compound  space group  method  mean separation ⟨d⟩ between calcium and its 15 closest neighbors [angstrom]
Na3BaCa2P2Sb  #38  r²SCAN  3.567